crystal, system, theory, remark, isotropic ¹⁷O hyperfine coupling a [MHz], axial ¹⁷O hyperfine coupling b (A∥ = a + 2b) [MHz], quadrupole coupling eQVzz/h of ¹⁷O [MHz], net spin on the atom (in its Voronoi cell) [electrons]
baddeleyite-type hafnium(IV) oxide, "S_O-Cu_i associate, charge 0, spin 1/2, on the O site with 3 Hf at a mean 2.08 Å, about C1 symmetry, nucleus: O with 4 Hf at 2.14 to 2.28 Å, 3.01 Å from the atom with the most spin", PBEsol on HSE06 geometries, this charge is never the stable one, -9.01, -6.61, -0.36, 0.060
m-zirconium(IV) oxide, "Ba_Zr defect, charge -1, spin 1/2, about C1 symmetry, nucleus: O with 1 O at 2.05 Å and 4 Zr at 2.14 to 2.74 Å, with the most spin", PBEsol on HSE06 geometries, this charge is never the stable one, -62.9, -73.8, -6.29, 0.467